[r2SCAN on r2SCAN+rVV10 geometries] (100)-oriented Si0.5Ge0.5 with a bare surface (tilted dimers, p(2×2) superstructure), surface Ge atom (bonded to 3 Si, and to C of the adsorbate; 0.5 Å below the adsorbate-free surface's top heavy atom) beside intact adsorbed hexafluoroacetylacetone (enol), adsorbed at a surface density of 0.82 × 10¹⁴ per cm² (remark: one random arrangement of the alloy): ground-state QTAIM charge of Ge = 0.05 e, net Bader charge of the core-ionized germanium atom, core-hole charge included = -0.58 e
[PBEsol + Boltzmann transport with a constant mean free path] CrB4 (space group Immm), r2SCAN-relaxed structure, a < b < c (remark: the same calculation in r2SCAN missed its lab check; the lattice has imaginary phonons at 295 K in one or more functionals; so anisotropic that a polycrystal's value can lie far from the mean): Hall carrier concentration nH at 295 K (from the magnitude of the mean RH) = 1.19 ×10²² cm⁻³, Hall-effect mobility at 295 K per nm of carrier mean free path = 1.56 cm²/Vs
[r2SCAN with HSE06 band edges] monoclinic HfO2 (space group P21/c), Se on O's site, on the 4e site with 3 Hf + 1 O neighbours at a mean 2.19 Å, in the growth that favours it most, with chemical potentials relative to the elements of 0 eV for Se and -3.38 eV for O (remark: not checked against measurements): formation energy at the VBM for charge state +3 = -2.28 eV, formation energy at the VBM for charge state +2 = -1.01 eV, formation energy at the VBM for charge state +1 = 1.38 eV, formation energy at the VBM for charge state 0 = 3.36 eV, formation energy at the VBM for charge state -1 = 9.06 eV, formation energy at the VBM for charge state -2 = 14.41 eV
[ωB97M-V/SMD//B3LYP-D4] the aqueous cleavage of the Si-O bond of Si(OSiH3)F2-OSiH3 (a cluster model of SiO2) by HO2⁻ (keeping its O-O bond), 3 further explicit waters, etchant at 1 mol/L, associative path (remark: this method missed its lab check): Gibbs free energy of the reactant complex relative to the separated reactants at 25 °C = 22.3 kJ mol⁻¹, G(first intermediate, adduct) − G(separated reactants) at 25 °C = -34.3 kJ mol⁻¹, Gibbs energy of the Si–O bond-forming transition state (TS2) at 25 °C measured from the reactants at infinite separation = -9.8 kJ mol⁻¹, Gibbs free energy of the second intermediate (adduct) relative to the separated reactants at 25 °C = -10.6 kJ mol⁻¹, TS3 Gibbs energy vs. free reactants (3 H transfers, 25 °C) = 24.5 kJ mol⁻¹, Int3 adduct free energy vs. free reactants (25 °C) = 5.8 kJ mol⁻¹
[scalar-relativistic CCSD(T)] Ge–Ru pair (neutral atoms, isolated), lowest-energy state found, with respect to the isolated atoms (remark: not checked against measurements): interaction potential at an internuclear distance of 1.5 Å = 11.82 eV, interaction potential at an internuclear distance of 1.6 Å = 5.769 eV, interaction potential at an internuclear distance of 1.8 Å = -0.824 eV, interaction potential at an internuclear distance of 2 Å = -3.036 eV
[HSE06 on r2SCAN geometries] amorphous In-Ga-Zn-O (In:Ga:Zn = 4:2:3), O atom (bonded to 1 In, 1 Ga and 1 Zn at 1.84 to 2.16 Å), defect-free, melt-quenched sample 3 (remark: such values missed their lab check; a learned potential made the glass): nuclear quadrupole coupling constant C_Q of ¹⁷O = 5.19 MHz
[r2SCAN+rVV10 on rescaled rev-vdW-DF2 geometries] Ag_Si in δ-Ni2Si(100) (Ni termination, depth 0.6 Å), axes chosen so that b < a < c (remark: the same calculation in rev-vdW-DF2 missed its lab check on pure metals; the clean slab may be magnetic): ΔE_sub (Ag from Ag(s), Si to Si(s)) = 2.71 eV
[transition-state theory on r2SCAN+rVV10] amorphous SiO2 with 4.1×10¹⁴ OH/cm², reaction O-H* + Ru(acac)2(CO)2 → O-Ru(acac)(CO)2* + Hacac (Ru(acac)2(CO)2 = bis(acetylacetonato)dicarbonylruthenium), in-plane cell area 1.45 nm², pressure of the gas 10 Pa (remark: this method missed its lab check on sticking probabilities; an approximate top, which may be no true saddle; crowded by its periodic images; one patch of a glass that a learned potential made; the product can fall back, so it assumes a further step that takes 1 s; the saddle may be that of another motion; the slab has a lower form): log10(net TOF / s⁻¹) at 150 °C, without competing reactions = -6.8, log10(net TOF / s⁻¹) at 250 °C, without competing reactions = -7.8, log10(net TOF / s⁻¹) at 350 °C, without competing reactions = -6.3, log10(net TOF / s⁻¹) at 450 °C, without competing reactions = -5.2
[r2SCAN ΔSCF on r2SCAN+rVV10 geometries] amorphous Al2O3 surface at a coverage of 7.2 F atoms per nm², F atom (in F3Si; bonded to Si, and to Al of the surface) of reacted SiF4 (split into F3Si (on Al, F and O) and F (on Al)), adsorbed at a surface density of 0.90 × 10¹⁴ per cm² (remark: its lab check passed, but had no case like this; one small patch, and a learned potential made the glass; the surface is metastable, as it has a lower form; other products may be lower): F 1s core ionization energy (relative to the vacuum level of the surface with no adsorbate, calibrated using one experimental peak) = 693.54 eV
[scalar-relativistic ωB97M-V] an isolated pair of neutral Ru and Bi atoms, lowest electronic state found, relative to the separate atoms (remark: not checked against measurements): interaction potential at an internuclear distance of 0.4 Å = 8185.5 eV, interaction potential at an internuclear distance of 0.45 Å = 5723.5 eV, interaction potential at an internuclear distance of 0.5 Å = 4127.6 eV, interaction potential at an internuclear distance of 0.6 Å = 2303.7 eV, interaction potential at an internuclear distance of 0.7 Å = 1337.8 eV, interaction potential at an internuclear distance of 0.8 Å = 793.9 eV
[scalar-relativistic ωB97M-V] B–Pd pair (neutral atoms, isolated), lowest-energy state found, with respect to the isolated atoms (remark: not checked against measurements): interaction potential at an internuclear distance of 0.4 Å = 902.1 eV, interaction potential at an internuclear distance of 0.45 Å = 653.8 eV, interaction potential at an internuclear distance of 0.5 Å = 486.5 eV, interaction potential at an internuclear distance of 0.6 Å = 282.5 eV, interaction potential at an internuclear distance of 0.7 Å = 164.7 eV, interaction potential at an internuclear distance of 0.8 Å = 92.83 eV
[harmonic transition-state theory on RPBE//rev-vdW-DF2] CH2C(O)CHCO + O → CHC(O)CHCO + OH reaction with all species adsorbed on Co(0001): common logarithm of the rate constant of the forward reaction in s⁻¹ per site, at 200 °C and unit coverages = -1.4, common logarithm of the rate constant of the forward reaction in s⁻¹ per site, at 300 °C and unit coverages = 1.2, common logarithm of the rate constant of the forward reaction in s⁻¹ per site, at 400 °C and unit coverages = 2.9, log10 of the site-normalized backward rate constant in s⁻¹ at unit coverages, 300 °C = 6.5
[r2SCAN+rVV10] wurtzite AlN doped with 16.7% La on the cation sites, (0001) film, biaxial strain ε = -2%, one Al40La8N48 quasirandom cell, no domain walls (remark: this method missed its lab check): d33,f (clamped film, out-of-plane) = 2.61 pm/V
[r2SCAN meta-GGA] amorphous phase of InGaZnO4 (270 K/ps quench), O atom (bonded to 3 In; 2.69 Å from the defect) at an O vacancy holding two H (charge 0; as two H on metals; the missing O was bonded to 2 In and 1 Ga; nearest metals Ga at 1.8 Å, In at 2.3 Å, Zn at 2.8 Å, In at 2.9 Å and Zn at 3.5 Å) (remark: such values missed their lab check; a learned potential made the glass; includes a lasting rearrangement of the glass): nuclear quadrupole coupling constant C_Q of ¹⁷O = 5.65 MHz, η (EFG) = 0.35
[HSE06 hybrid DFT] Si2ON2 (space group Cmc21), Cr on Si's site (remark: less sure for a partly filled d or f shell; the host's gap may be too narrow; this method missed its lab check): charge-state transition level (+1/0) referenced to the VBM = 0.79 eV, charge-state transition level (+1/0) under the CBM = 5.81 eV, charge-state transition level (0/−1) referenced to the VBM = 3.31 eV, charge-state transition level (0/−1) under the CBM = 3.29 eV, charge-state transition level (−1/−2) referenced to the VBM = 5.09 eV, charge-state transition level (−1/−2) under the CBM = 1.51 eV
[DD-PBE0 on HSE06 geometries] A-type La2O3, F substitutional on O (F(O)), charge 0, spin 1/2, on the O site with 6 La at a mean 2.73 Å, about C3v symmetry, nucleus: La with 7 O at 2.31 to 2.76 Å, 3.97 Å from the atom with the most spin, mean of 3 alike (remark: this charge is never the stable one; the defect's images may have set the spin's place): net unpaired spin inside the atomic Voronoi polyhedron = 0.005 electrons
[ωB97X-D3(BJ)] gaseous AlMe2(SMe), name: (methanethiolato)dimethylaluminium: distance between the central Al atom and a coordinating C atom = 1.946 Å, r(Al-S) = 2.178 Å, C–Al–C angle = 125 °, C-Al-S bond angle (min.) = 117 °, max. bond angle C-Al-S = 118 °
[r2SCAN + SOC + Boltzmann transport with a constant relaxation time] Li3Pd (space group Fm-3m), DFT-r2SCAN optimised crystal structure (remark: the same calculation in r2SCAN missed its lab check on Hall coefficients for a constant mean free path): normal Hall coefficient at 295 K (low field, negative for n-type conduction) = 0.426 ×10⁻¹⁰ m³/C
[dielectric-dependent range-separated hybrid r2SCAN] Ge_Se in free-standing monolayer 1T-PtSe2: stable defect charge q (EF = midgap) = 0.00 e, most positive stable charge state = 1 e, lowest accessible stable charge state q = -1 e
[r2SCAN meta-GGA] MgO, P(i) diffusion, path: the lowest for long-range travel, charge +3 (remark: a rival form or path lies close; not checked against measurements): migration energy Em at ΔV/V0 = -1.5% (hydrostatic) = 1.950 eV, migration energy Em at ΔV/V0 = +1.5% (hydrostatic) = 1.825 eV, Em at -2% biaxial (001) in-plane strain, most favourable orientation = 1.877 eV, Em at +2% biaxial (001) in-plane strain, most favourable orientation = 1.586 eV, activation energy for migration in the most favorable orientation, uniaxially stressed along [110] to -1% strain = 1.891 eV, activation energy for migration in the most favorable orientation, uniaxially stressed along [110] to +1% strain = 1.808 eV
[r2SCAN+rVV10] bare Rh(111), Cl atom (in Cl3Si; bonded to Si) of reacted SiCl4 (split into Cl3Si (on Rh) and Cl (on Rh)), coverage 1.01 per nm² (remark: other products may be lower): Cl–Si bond length = 2.05 Å, vertical offset Δz from the highest non-H atom of the pre-adsorption surface = 3.8 Å
[ωB97M-V//ωB97X-D3(BJ)] gas-phase ion-pair formation e⁻ + CF3OCF=CF2 → CF3O⁻ + C2F3⁺ + e⁻, parent molecule: perfluoro(methyl vinyl ether) (remark: not checked against measurements; a ground state's spin is unsure): 0 K thermochemical threshold energy = 10.24 eV
[rev-vdW-DF2] a 6-atom Mo cluster on β-Si3N4(10-10) with 4.5 NH2 and 4.5 NH per nm², lowest form found, unreacted with the surface (remark: the same calculation in r2SCAN+rVV10 missed its lab check; may include a change of the surface itself; a lower flat form between the capping groups may have been missed; rests on an intact structure that is metastable against reacting with the surface; a cluster changed between flat and heaped in this method): energy gain per atom on clustering of isolated adatoms (positive if clustering is favourable) = 3.57 eV, E_(N−1) + E1 − EN (adsorbed clusters and isolated adatom) = 4.94 eV, energy to split into supported clusters of 4 and 2 atoms = 4.46 eV, energy to split into supported clusters of 3 and 3 atoms = 5.80 eV
[B2GP-PLYP-D3(BJ)//ωB97X-D3(BJ)] the gas-phase dissociative ionization e⁻ + AlCl3(NMe3) → AlCl3⁺ + NMe3 + 2 e⁻ (remark: not checked against measurements): 0 K thermochemical threshold energy = 13.32 eV
[rev-vdW-DF2 on r2SCAN+rVV10 geometries] lone manganese atom on a free-standing one-layer 1H-WSe2 membrane with a top-side Se vacancy dimer (remark: the same calculation in r2SCAN+rVV10 missed its lab check): adsorption energy at the most stable site, relative to the isolated atom (positive = bound) = 3.36 eV, energy at the penetration transition state, referenced to the free atom = -0.43 eV, energy of the lowest-energy site referenced to the adatom on the pristine sheet = -3.00 eV, transition-state energy for passing through the sheet, relative to an adatom on the pristine sheet = -0.07 eV
[r2SCAN+rVV10 on rescaled r2SCAN geometries] IrAl (space group Pm-3m), V_Ir–F complex, fluorine absorbed from gaseous F2 at a site bordered by 6 Al, counting the cost of creating the vacancy by moving one Ir to its elemental phase (remark: not checked against measurements; the real crystal is probably full of vacancies, unlike this ideal one): solution energy E_sol excluding zero-point energy = -0.90 eV, solution energy with zero-point vibrational energy (ZPVE) evaluated at the r2SCAN level = -0.89 eV
[r2SCAN+rVV10] bare C54-TiSi2(001), surface Ti atom (bonded to 8 Si, and to C of the adsorbate; level with the adsorbate-free surface's top heavy atom) beside reacted GaEt3 (split into C4H10Ga (on Si and Ti) and C2H5 (on Si and Ti)), coverage 0.64 per nm² (remark: the thin slab distorts; the surface is metastable, as it has a lower form; other products may be lower): distance from Ti to its nearest bonded Si neighbour = 2.55 Å, longest Ti-Si bond distance = 3.00 Å, distance from surface Ti to the bonded C atom of the adsorbate = 2.68 Å
[scalar-relativistic ωB97M-V] Mg–Ag pair (neutral atoms, isolated), lowest-energy electronic solution found, head-on encounter, energy as ECM (remark: not checked against measurements): minimum interatomic separation R_min in a collision at 1 eV = 1.980 Å, minimum interatomic separation R_min in a collision at 3 eV = 1.793 Å, minimum interatomic separation R_min in a collision at 10 eV = 1.524 Å, minimum interatomic separation R_min in a collision at 30 eV = 1.266 Å, minimum interatomic separation R_min in a collision at 100 eV = 0.998 Å, minimum interatomic separation R_min in a collision at 300 eV = 0.748 Å
[LDA on r2SCAN geometries] GaP (space group F-43m), slip by 1/6[11-2] on the (111) plane, glide set, 3% compressive strain normal to the slip plane, including the work done against the constant normal stress (remark: not checked against measurements): γus (normal relaxation only) = 1631 mJ/m², generalised stacking fault energy at complete slip, with relaxation restricted to the normal direction = 62.2 mJ/m²
[RPBE] one Mg atom adsorbed on the Ta-terminated side of a clean θ-TaN(0001) slab (remark: the same calculation in r2SCAN+rVV10 missed its lab check on metal adatoms): Eb of the adatom relative to the free atom (negative = bound) = -1.935 eV
[optB88-vdW//rev-vdW-DF2] step in which adsorbed Al(CH3)2Cl2 and adsorbed NiCl react to give adsorbed Al(CH3)Cl2 and adsorbed Ni(CH3)Cl on Al/Ni-terminated NiAl(110) (remark: this method puts whole depositions too far uphill): ΔE_rxn (species adsorbed separately) = -0.52 eV
[r2SCAN+rVV10] antipolar o-ZrO2 (Pbca) with 3.12% Sr cation substitution compensated by 1.56% vacancies on the O sublattice, lattice-matched to the polar phase's (111) plane under +1% biaxial strain, own minimum-energy orientation, cation disorder from a single Zr31SrO63 SQS: effective coordination number around Sr = 6.5, mean bond length around Sr = 2.475 Å, effective coordination number around Zr = 6.7, mean bond length around Zr = 2.152 Å, effective coordination number around O = 3.4, mean bond length around O = 2.153 Å